First-principles data

CaP2Zn2 (#164), +1% biaxial strain parallel to (0001) by PET-MAD-S 1.6 (machine-learned potential) => energy relative to the unstrained cell 1.900 meV/atom, mean in-plane stress, positive in tension 1.561 GPa
rutile O2Ti (#136), +1.5% biaxial strain parallel to (100) by PET-OMat-S (machine-learned potential) => energy relative to the unstrained cell 4.817 meV/atom, mean in-plane stress, positive in tension 4.809 GPa
NbO6Zr2 (#164), -0.5% biaxial strain parallel to (11-20) by PET-OMat-S (machine-learned potential) => volume 10.9 Å³/atom
CdLaLi2 (#225) by RPBE+D3 => elastic constant C44 14.65 GPa, Poisson's ratio (Hill average) 0.319, longitudinal speed of sound in a polycrystal 3.142 km/s, transverse speed of sound in a polycrystal 1.621 km/s, elastic Debye temperature 186.8 K
Cd2O7P2 (#12) by PBEsol => energy of formation -1.92 eV/atom
O7P2Pb2 (#14) by GLLB-SC => mean electron mass 0.88 m_e
AlCuNiRu (#99), -2% axial strain in the [001] direction by PBE => density of states within about 0.2 eV of the Fermi level 0.984 states/eV per atom, mean Fermi velocity 2.596 10⁵ m/s
3R-MoSe2 (R3m), -1% biaxial strain in the (0001) plane by PBE+D3(BJ) => lattice constant a 3.251 Å, lattice constant c 19.10 Å, density 7.235 g/cm³, mean distance to the nearest neighbour 2.522 Å, shortest distance from Se to its first shell of neighbours 2.521 Å, longest distance from Se to its first shell of neighbours 2.523 Å; vs expt.: unstrained MoSe2 (3R, R3m): a = 3.292, c = 19.392 Å; unstrained MoSe2 (P63/mmc): density 6.9 g/cm³
MoSSe, sheet, +3.6% uniaxial strain along a shortest lattice vector by HSE06 (remark: doubtful) => electron affinity 3.90 eV
CdMgSSe (#156), +1% axial strain in the [1-100] direction by LDA => volume 24.7 Å³/atom
Ba2O6SnZr (#123), +2.4% biaxial strain in (001), no Poisson relaxation by LDA => mean electron mass 0.29 m_e
TiPt2NiSi4 (Pm), -2% biaxial strain in the (010) plane by PBEsol => lattice constant a 5.356 Å, lattice constant b 3.575 Å, lattice constant c 5.919 Å, density 8.924 g/cm³, mean distance to the nearest neighbour 2.389 Å, shortest distance from Ni to its first shell of neighbours 2.337 Å
Mn2Nb (#194) by MACE-MPA-0 (machine-learned potential) => volume 13.2 Å³/atom
O4TiZr (#11), external pressure of 2.5 GPa by PET-OMat-S (machine-learned potential) => volume 11.0 Å³/atom
Zr6TiGeO16 (C2), -3.6% biaxial strain in the (001) plane, other dimensions held by r2SCAN => mean distance to the nearest neighbour 1.932 Å, shortest distance from O to its first shell of neighbours 1.758 Å, longest distance from O to its first shell of neighbours 2.151 Å
Cd2Be2ZnTe5 (R3m) by PBEsol => hole mass (harmonic mean over directions) 0.270 m_e